First-principles data

Formula	Space group	Case	Theory	Vacuum work function [eV]
orthorhombic WRuO4(100) surface	Cmmm	6.8 Å film	r2SCAN	5.81